Simulation summary

Formula & Case & Functional & Remark & Ground-state QTAIM charge of C [e] & Bader charge of C with the core hole (hole charge included) [e] & Bader electron gain ΔN of the adsorbate in response to core ionization (overestimates the transferred charge) & Full span of initial-state C 1s XPS shifts within the set of like atoms (highest − lowest) [eV] \\
\hline
α-cristobalite SiO2(101) with 4.9 F per nm² & C atom (in C2H6N; bonded to 3 H and N; one of 2 alike) of reacted Zr(NMe2)4 (split into C6H18FN3Zr (with F from the slab, on O and Si) and C2H6N (on Si)), coverage 0.61 per nm² & r2SCAN on r2SCAN+rVV10 geometries & other products may be lower & 0.34 & -0.78 & 0.10 & 0.27 \\